First-principles data

formula; symmetry; method; mean imaginary part of the interband dielectric function from 800 to 2500 nm
NaPbBi intermetallic; Cmc2_1; r2SCAN+rVV10; 13
titanium tantalum tin carbide (Ti3TaSn2C2); P3m1; r2SCAN; 31
Sc2CrGa3 intermetallic; P6_3/mmc; r2SCAN; 35
yttrium cobalt antimonide (YCo2Sb2); I4/mmm; r2SCAN; 21